Calculated properties

MnAlGe (space group P4mm) by DFT-r2SCAN → largest local moment 2.59 Bohr magnetons, volume magnetization μ0M 0.59 T, unsigned degree of spin polarisation at EF 33 %, energy advantage of parallel spin alignment over the best alternative arrangement 6 meV per magnetic atom; vs expt.: MnAlGe (Cu2Sb type, P4/nmm): ordered moment = 1.7 μB (for Mn, M(I) site); MnAlGe (P4/nmm): saturation magnetisation = 0.36 T
Co₄₈Si₂₃C (space group Pm) by DFT-r2SCAN → largest local moment 1.57 Bohr magnetons, volume magnetization μ0M 0.59 T, unsigned degree of spin polarisation at EF 32 %, energy advantage of parallel spin alignment over the best alternative arrangement 10 meV per magnetic atom
MnGeO4 (space group Cmmm) by DFT-r2SCAN → largest local moment 2.46 Bohr magnetons, volume magnetization μ0M 0.00 T, energy advantage of parallel spin alignment over the best alternative arrangement -11 meV per magnetic atom
Ba₅Sc₂NbO₉Br₂ (space group P4mm) by r2SCAN+rVV10 (remark: the magnetic order is undecided) → largest local moment 0.31 Bohr magnetons, volume magnetization μ0M 0.02 T, unsigned degree of spin polarisation at EF 80 %, energy advantage of parallel spin alignment over the best alternative arrangement 0.0 meV per magnetic atom
CsCa₃Pt (space group P2₁/c) by DFT-r2SCAN (remark: the magnetic order is undecided) → largest local moment 0.02 Bohr magnetons, volume magnetization μ0M 0.01 T, unsigned degree of spin polarisation at EF 22 %
AlVO3 (space group R-3) by DFT-HSE06 → largest local moment 1.50 Bohr magnetons, volume magnetization μ0M 0.00 T, energy advantage of parallel spin alignment over the best alternative arrangement -33.9 meV per magnetic atom
mu-phase Ta₇Fe₆ by DFT-r2SCAN → largest local moment 2.29 Bohr magnetons, volume magnetization μ0M 0.00 T, unsigned degree of spin polarisation at EF 0.00 %, energy advantage of parallel spin alignment over the best alternative arrangement -43 meV per magnetic atom
Na₂Ti₄Nb₄VN₁₁ (space group R-3m) by DFT-r2SCAN (remark: the magnetic order is undecided) → largest local moment 1.45 Bohr magnetons, volume magnetization μ0M 0.00 T, unsigned degree of spin polarisation at EF 0.00 %
Rh₄Pd₂Pt (space group R-3m) by DFT-r2SCAN (remark: the magnetic order is undecided) → largest local moment 0.37 Bohr magnetons, volume magnetization μ0M 0.00 T, unsigned degree of spin polarisation at EF 0.00 %, energy advantage of parallel spin alignment over the best alternative arrangement 0.0 meV per magnetic atom
Ni₃Al₄O₉ (space group P-1) by DFT-r2SCAN → largest local moment 1.63 Bohr magnetons, volume magnetization μ0M 0.00 T, energy advantage of parallel spin alignment over the best alternative arrangement -77 meV per magnetic atom
Er₁₆Ru₃Rh₃Pt₄₂ (space group R3m) by DFT-r2SCAN (remark: 4f moments left out; the magnetic order is undecided) → largest local moment 0.65 Bohr magnetons, volume magnetization μ0M 0.03 T, unsigned degree of spin polarisation at EF 2 %, energy advantage of parallel spin alignment over the best alternative arrangement 1 meV per magnetic atom
Ni₄BeHg₂Zn₂ (space group I4/mmm) by DFT-r2SCAN (remark: the magnetic order is undecided) → largest local moment 0.12 Bohr magnetons, volume magnetization μ0M 0.02 T, unsigned degree of spin polarisation at EF 2 %, energy advantage of parallel spin alignment over the best alternative arrangement 1 meV per magnetic atom
Ba3PtV4(PO4)8 (space group P1) by r2SCAN+U (remark: the magnetic order is undecided) → largest local moment 0.83 Bohr magnetons, volume magnetization μ0M 0.07 T, energy advantage of parallel spin alignment over the best alternative arrangement 0.0 meV per magnetic atom
Bi7Ni4AsO24 (space group Cmme) by r2SCAN+U (remark: the magnetic order is undecided) → largest local moment 1.69 Bohr magnetons, volume magnetization μ0M 0.00 T, unsigned degree of spin polarisation at EF 0.00 %, energy advantage of parallel spin alignment over the best alternative arrangement -10.6 meV per magnetic atom
Ba11Ir4O24 (space group I41/a) by DFT-r2SCAN (remark: the magnetic order is undecided) → largest local moment 1.13 Bohr magnetons, volume magnetization μ0M 0.04 T, energy advantage of parallel spin alignment over the best alternative arrangement -12 meV per magnetic atom
Sc₂Ti₈C₉ (space group C2/m) by DFT-r2SCAN (remark: the magnetic order is undecided) → largest local moment 0.07 Bohr magnetons, volume magnetization μ0M 0.05 T, unsigned degree of spin polarisation at EF 17 %